Simulation summary

[DD-PBE0 on HSE06 geometries] Si, vacancy paired with substitutional Bi, q = +1, S = 1, approx. Cs point group (remark: the ground state is unsure): summed spin population Σρ(Bi) = 0.05 electrons, summed spin population Σρ(Si) = 1.95 electrons